Calculated properties

the reaction 4 CuAl2(s) + AlH3(N(CH3)3)(g) → Al4C3(s) + 4 CuAl(s) + AlN(s) + 6 H2(g) was studied in rev-vdW-DF2 (remark: this method missed its lab check, putting depositions too far uphill), where its electronic reaction energy equals -2.93 eV, its reaction free energy with each gas at 1 bar (200 °C) equals -6.32 eV, its reaction free energy with each gas at 1 bar (300 °C) equals -6.81 eV and its reaction free energy with each gas at 1 bar (400 °C) equals -7.31 eV.